First-principles data

| Crystal | Symmetry | Functional | Result | experiment |
|---|---|---|---|---|
| Mo₂BaTl₂O₈ | R-3m | GW (G₀W₀@r2SCAN) | computed band gap 5.82 eV | - |
| LuCuIn | P-62m | r2SCAN | plasma frequency 4.08 eV; rms Fermi velocity 6.36 ×10⁵ m/s; resistivity times mean free path 19.6 ×10⁻¹⁶ Ω m²; lowest plasma frequency 2.68 eV; highest plasma frequency 5.96 eV; resistivity times mean free path along best axis 9.50 ×10⁻¹⁶ Ω m² | - |
| MgSc₆Te₂ | P-62m | r2SCAN | resistivity times mean free path along worst axis 50.7 ×10⁻¹⁶ Ω m²; spin polarisation of current 9 % | - |
| LaKSe₄ | P4/nbm | r2SCAN+rVV10 | quadrupole coupling size (La) 7.06 MHz; highest NQR line (La) 1.51 MHz; field gradient Vzz (Se) 55.5 ×10²¹ V/m²; field gradient's asymmetry (Se) 0.06 | - |
| anorpiment (arsenic(III) sulfide) | - | GW (G₀W₀@r2SCAN) | computed band gap 2.98 eV | As2S3 (monoclinic, P21/c): band gap = 2.6 eV |
| KScTeSe | R3m | r2SCAN+rVV10 shifted to the HSE06 gap | refractive index at long wavelengths 2.55; electronic permittivity 6.51; refractive index at 589 nm 2.95; birefringence at long wavelengths 0.248; birefringence at 589 nm 0.552; onset of direct absorption at 1 per μm 2.37 eV | - |
| CaSb₃ | P-1 | r2SCAN+rVV10 | states at Fermi level with spin-orbit coupling 0.05 per eV per atom | - |
| scandium vanadate | Cmcm | r2SCAN | elastic constant (C11) 228 GPa; elastic constant (C12) 72.1 GPa; elastic constant (C13) 74.3 GPa; elastic constant (C22) 114 GPa; elastic constant (C23) 42.2 GPa; elastic constant (C33) 157 GPa | - |